r²SCAN+rVV10 predicts that a slab model of the monoclinic ZrO2 (-111) surface (P21/c, free-standing, 2 cation layers) (lattice relaxed parallel to the surface, original as-cut areas, both faces bare) (remark: not checked against measurements) has an ECN of cation layer 1 from each surface, averaged over the two sides of 6.0.
r²SCAN + Boltzmann transport with a constant mean free path gives SrIr2B2 [Fddd] (r2SCAN-optimized geometry with lattice parameters a < b < c) (remark: this method missed its lab check; the mean Hall coefficient's sign depends on the scattering that is assumed; so anisotropic that a polycrystal's value can lie far from the mean) a 295 K ordinary Hall coeff. (low field, B along a, − for electrons, + for holes) of 24.7 ×10⁻¹⁰ m³/C, an ordinary R_H at 295 K (H ∥ b, low-field limit, negative if electron-like) of 5.21 ×10⁻¹⁰ m³/C, a low-field ordinary Hall coefficient R_H at 295 K for B ∥ c of -9.60 ×10⁻¹⁰ m³/C and a 295 K ordinary Hall coeff. (low field, avg. over directions, − for electrons, + for holes) of 6.76 ×10⁻¹⁰ m³/C.
harmonic transition-state theory on r²SCAN+rVV10//rev-vdW-DF2 predicts that CH3CH2CH2CH3* → CH3CH2CH2CH2* + H* on Ru(10-15) (remark: the same calculation in rev-vdW-DF2 missed its lab check on barriers) has a base-10 logarithm of the forward reaction rate constant in s⁻¹ at 200 °C of 8.6, a base-10 logarithm of the forward reaction rate constant in s⁻¹ at 300 °C of 9.2, a base-10 logarithm of the forward reaction rate constant in s⁻¹ at 400 °C of 9.7, a common logarithm of the rate constant of the back reaction in s⁻¹ per site, at 300 °C and unit coverages of 5.2 and a log10 of the reactive sticking probability at 300 °C of 0.0.
r²SCAN with HSE06 band edges + a polaron self-interaction correction gives Al_{i} in rutile TiO2 [P42/mnm] (under the most favourable growth conditions for the dopant, Δμ_Al = -2.71 eV relative to the elemental phase) (remark: a lower state may be missing; not checked against measurements) a defect formation energy ΔH_D,q (q = +2, E_F = E_V) of -4.91 eV.
DFT-r2SCAN gives defective WZ Zn0.67Mg0.33O with an uncompensated vacancy fraction of 6.25% on the O sublattice (0 GPa, Zn32Mg16O45 quasirandom supercell, single configuration, one polar domain) (remark: the same calculation in r2SCAN+rVV10 missed its lab check) a piezoelectric charge constant d33 of 13.3 pm/V, a piezoelectric charge constant d31 of -5.8 pm/V, a piezoelectric charge constant d15 of -7.7 pm/V and a d33,f piezo coefficient of a clamped thin film (c-axis direction) of 7.28 pm/V.
LAK on r²SCAN geometries gives an O atom (neighbours In at 2.08 Å (which has 5 O), In at 2.20 Å (5 O), In at 2.26 Å (6 O), Zn at 2.43 Å (5 O); 2.67 Å from the defect) at interstitial H (charge -1; as H on metal; nearest metals In at 1.8 Å, Zn at 1.9 Å, Ga at 2.7 Å, In at 2.9 Å and In at 3.3 Å) in a-InGaZnO (In:Ga:Zn = 3:1:1) (remark: such values missed their lab check; a learned potential made the glass; usually not the lowest form at this charge) a ¹⁷O QCC (C_Q) of -3.57 MHz and an EFG asymmetry parameter η of 0.74.
r²SCAN+rVV10 predicts that a gain peak (mostly the C-H stretch of CH3 bonded to N; the 2nd highest in wavenumber of 3 such) in the infrared difference spectrum (after less before, reacting groups only, field normal to the surface, 20 cm-1 line width) of the step SiMe3(NMe2) → SiMe3* + NMe2* on adsorbate-free α-Al2O3(0001) (simulation cell of 1.4 nm²) (remark: not checked against measurements; the product may have lower forms) has an increase in infrared intensity per cell (equivalent single line of the same height) of 100 km/mol.
DFT-HSE06 predicts that a vacancy of Ge in rutile GeO2 [P42/mnm] (charge -3, spin 1/2, about C1 symmetry, nucleus: O with 2 Ge at 1.91 to 1.92 Å, with the most spin) has a site-projected net spin of p character (PAW sphere) of 0.715 electrons.
DD-RSH-CAM predicts that Mn_{i} in diamond (C) (remark: a lower state may be missing; this method missed its lab check) has a maximum stable charge state of 1 e and a lowest thermodynamically stable charge state of -1 e.
r²SCAN+rVV10//rev-vdW-DF2 predicts that the reaction CH3CHC* → CH2CHC* + H* on Ru/Si-terminated CsCl-type RuSi(110) (remark: not checked against measurements) has a reaction energy with each species adsorbed separately of 0.36 eV.
DFT-r2SCAN gives a Ga atom (bonded to 4 O; 3.82 Å from the defect) at interstitial H (charge +1; as a hydroxyl; nearest metals Zn at 2.5 Å, Zn at 2.5 Å, In at 2.7 Å, Ga at 3.0 Å and Ga at 3.0 Å) in amorphous InGaZnO4 (cooled at 270 K/ps) (remark: such values missed their lab check; a learned potential made the glass) a nuclear quadrupole coupling constant C_Q of ⁷¹Ga of 8.0 MHz and an EFG asymmetry parameter η of 0.67.
B2GP-PLYP-D3(BJ)//ωB97X-D3(BJ) predicts that the reaction NCO(g) + e⁻ → CN(g) + O⁻(g) (parent molecule: the neutral radical of the isocyanato ligand) (remark: not checked against measurements) has a thermochemical threshold at 0 K of 4.53 eV.
scalar-relativistic r²SCAN predicts that a free pair of neutral carbon and cesium atoms (lowest of the calculated electronic states) has a HOMO energy at 0.15 Å of -2.43 eV, a HOMO energy at 0.2 Å of -2.49 eV, a HOMO energy at 0.25 Å of -2.58 eV, a HOMO energy at 0.3 Å of -2.79 eV, a HOMO energy at 0.35 Å of -3.19 eV and a HOMO energy at 0.4 Å of -3.34 eV.
r²SCAN+rVV10 gives a surface Cu atom (bonded to H and 9 Cu; 0.1 Å above the adsorbate-free surface's top heavy atom; one of 3 alike) beside the adsorbed product of the step aniline → NHPh* + H* (aniline dissociates at a bond to H) on adsorbate-free Cu(111) (surface coverage 1.14 nm⁻²) (remark: the product may have lower forms) a bond distance R(Cu–H) of 1.73 Å, a Cu-Cu bond length (min) of 2.47 Å and a largest bonded Cu–Cu distance of 2.57 Å.
HSE06 on r²SCAN geometries predicts that migration of the Al interstitial in MoP [P-6m2] (remark: not checked against measurements; a hybrid on so coarse a k-mesh is unreliable in a metal) has an in-plane migration barrier, (001) plane of 1.26 eV.
scalar-relativistic r²SCAN gives a free pair of neutral zinc and xenon atoms (lowest-lying state found, classical elastic scattering, repulsive part of the interaction, vs. relative kinetic energy) (remark: not checked against measurements) a momentum transfer cross-section σ_mt at a collision energy of 100 eV of 4.64 Å², a momentum transfer cross-section σ_mt at a collision energy of 300 eV of 2.91 Å², a momentum transfer cross-section σ_mt at a collision energy of 1000 eV of 1.63 Å² and a momentum transfer cross-section σ_mt at a collision energy of 3000 eV of 0.855 Å².
DFT-PBEsol predicts that TiSi2 (Strukturbericht C54), (011) twin boundary, Cl on Ti site (one solute per 1.13 nm² of boundary, lattice parameters ordered a < b < c) (remark: not checked against measurements; the solute relaxes over 1 Å off that site) has a ΔE_seg for the lowest-energy segregation site, bulk TiSi2 substitutional reference (negative = attractive) of -1.24 eV.
DFT-r2SCAN gives an In atom (with a share of the trapped electrons; neighbours O at 2.17, 2.18, 2.23, 2.27 and 2.60 Å; nearest metal Ga at 2.61 Å; 3.3 Å from the defect) at interstitial H (charge -1; as a hydroxyl; nearest metals Ga at 2.3 Å, In at 2.6 Å, In at 2.7 Å, Ga at 2.7 Å and In at 2.9 Å) in amorphous In-Ga-Zn oxide (In:Ga:Zn = 2:2:1) (remark: such values missed their lab check, which had only other elements; a learned potential made the glass; the structure isn't a minimum in HSE06; metals trap two of the electrons, and in HSE06 such forms are almost never as stable as charge +1) a C_Q (e²qQ/h) of ¹¹⁵In of -175 MHz and an EFG asymmetry parameter η of 0.59.
DFT-HSE06 predicts that an O vacancy with added 2 H near the interface of amorphous Al2O3 on amorphous InGa3Zn2O8 (5.2 Å into the amorphous Al2O3 from interface 1) (remark: one site in one model; a lower structure may be missing; not checked against measurements) has a −ΔE for the capture of 2 free H atoms, with q = +2 before and after capture of 5.82 eV and an energy released on binding 2 free H atoms, for E_F = E_CBM of amorphous InGa3Zn2O8 of 5.82 eV.
rev-vdW-DF2 gives SiI2OC(CH3)(CHC(CH3)(O)) on the Si-terminated IrSi(011) surface (b < a < c) a r(O–Si) within the adsorbate of 1.65 Å and a length of the longest Si-I bond within the adsorbed species of 2.77 Å.
r²SCAN+rVV10 on rev-vdW-DF2 geometries predicts that an ordered monolayer of the thiol C8H18S (R-SH → RS* + ½ H2, R = octyl) on bare Ir(111) substrate (packing density 4.49 molecules/nm², 2 per supercell) (remark: not checked against measurements; a thicker slab probably binds a little more strongly) has a ΔE_rxn per molecule (vs uncoated surface + gas, negative if favourable) of -2.50 eV.
DD-r²SCAN gives W_{Hf} in m-HfO2 (most stable configuration of each charge state) (remark: not checked against measurements) an Ω_rel at q = 0 of -2.4 Å^3.
ωB97M-V//r²SCAN+rVV10 with a CCSD(T) cluster correction gives the reaction SiCl2(g) + Cl* → SiCl3* (insertion in a surface bond) at a surface Si atom on Cl-covered Si0.75Ge0.25(001)-(2×1) under −1.0% epitaxial strain, commensurate with Si (surface supercell of 2.36 nm²) (remark: not checked against measurements; one random arrangement of the alloy) an energy barrier measured from the adsorbed state of 0.51 eV, a ΔE‡ measured from the infinitely separated reactants of 0.23 eV, an activation energy of the reverse reaction of 1.86 eV and an overall reaction barrier, maximum energy rise from any state to a subsequent state of 0.51 eV.
ωB97M-V//r²SCAN+rVV10 gives the reaction N-H* + Hf(NMe2)4 → N-Hf(NMe2)3* + HNMe2 (Hf(NMe2)4 = tetrakis(dimethylamido)hafnium) at a full inhibitor layer of HCOOH (bound by HCOOH + NH2* → CHO2* + NH3; 4.3 per nm²), less one molecule per cell, on a-Si3N4 surface bearing 4.3 NH2 groups and 4.3 NH groups per nm² (supercell area of 1.16 nm²) (remark: not checked against measurements; its edge-sharing tetrahedra may be unusually reactive; one patch of a glass that a learned potential made; other bonds change too; the separated products may be too high; the slab has a lower form) a reaction energy from the separated reactants to the separated products of -1.98 eV.
rev-vdW-DF2 predicts that coherently strained Rh on Cu(111) (remark: the same calculation in r2SCAN+rVV10 missed its lab check on wetting) has a differential formation energy per atom of monolayer 1, unstrained bulk metal reference (wetting if negative) of 0.40 eV, an energy per atom to add ML 2, referenced to strain-free bulk metal of 0.25 eV, an energy per atom to add ML 3, referenced to strain-free bulk metal of 0.22 eV, a change in surface energy on adding the first monolayer, relative to the bulk metal of 1.13 J/m², an adsorption energy per atom of the first monolayer, free-atom reference (positive = exothermic) of 5.71 eV and an energy change per atom on swapping the first monolayer with the substrate's outermost layer of -0.09 eV.
LAK on r²SCAN geometries gives an In atom (bonded to 5 O; to 6 O without the defect; 2.51 Å from the defect) (the higher in coupling of 2 such) at an O vacancy (charge +2; the missing O was bonded to 3 In and 2 Zn; nearest metals In at 2.5 Å, In at 2.5 Å, Zn at 2.5 Å, In at 2.6 Å and Zn at 2.7 Å) in amorphous In-Zn-O with In:Zn = 1:5 (remark: such values missed their lab check, which had only other elements; a learned potential made the glass) a C_Q (e²qQ/h) of ¹¹⁵In of 179 MHz.
HSE06 ΔSCF predicts that an In atom (bonded to 4 O at 1.95 to 2.20 Å; 3.1 Å from the defect's centre; 0.7 Å into the amorphous SiO2 from the interface) at an O vacancy with added H (charge +3; 1.2 Å into the amorphous InGaZnO4 from the interface) in a stack of amorphous SiO2 on amorphous InGaZnO4 (remark: atoms' shifts narrowly missed their lab check; one small model of the interface; includes a wider rearrangement of the stack; atoms move off their sites; the passivant doesn't stay bonded at the defect; includes this model's interface dipole) has an In 3d binding energy shift relative to the average inside the defect-free amorphous InGaZnO4 of 1.92 eV.
r²SCAN+rVV10 predicts that the ligand transfer F* + SiHCl(CH3)2 → Cl* + SiHF(CH3)2, which hands Cl to a top Al atom (originally bonded to 6 F) on α-AlF3(01-12) at its sixfold site (1.92 nm² cell) (remark: the saddle may be that of another motion) has a difference in zero-point energy between the transition state and the adsorbed state (TS minus adsorbed) of -0.02 eV and a difference in zero-point vibrational energy between the transition state and the separated reactants of 0.02 eV.
r²SCAN+rVV10 gives the reaction SiH3* + H* → SiH2* + H2(g) (elimination from an adsorbed fragment; the group's H leaves with the other site's H, and its Si atom bonds to that site) at neighbouring atoms of two dimers in one row (Si-SiH3 and Si-H) on otherwise H-covered Si(001) with a (2×1) reconstruction (surface supercell of 2.36 nm²) (remark: not checked against measurements) a forward reaction barrier, E_a,fwd of 3.13 eV and a reverse activation energy from the adsorbed products of 1.92 eV.
DD-r²SCAN gives Nb_{Si} in alpha-quartz SiO2 (net spin moment: 1 μB for charge 0, 2 μB for charge -1) (remark: such values missed their lab check) an emission FWHM at 0 K for electron capture in charge state 0 of 0.63 eV and a free-to-bound emission linewidth at 0 K (hole capture in charge state -1) of 0.65 eV.
r²SCAN on r²SCAN+rVV10 geometries gives a Cl atom (in Cl3Si; bonded to Si; one of 3 alike) of reacted SiCl4 (split into Cl3Si (on O) and Cl (with no bond to the surface)) on OH/H-terminated AlN(10-10) (one OH on each top-layer Al, one H on each top-layer N) (surface coverage 1.08 nm⁻²) (remark: the surface is metastable, as it has a lower form; other products may be lower) a ground-state q_Bader(Cl) of -0.74 e, a Bader charge of Cl with the core hole (hole charge included) of 0.04 e, a Bader electrons gained by the adsorbate upon core-hole creation (overestimates the charge transfer) of 0.12 and a full span of initial-state Cl 2p3/2 XPS shifts within the set of like atoms (highest − lowest) of 0.17 eV.
CCSD(T)//ωB97X-D3(BJ) predicts that the gas-phase dissociative ionization e⁻ + Zn(iPr)2 → Zn(iPr)⁺ + iPr + 2 e⁻ (remark: not checked against measurements) has a thermochemical threshold at 0 K of 9.45 eV.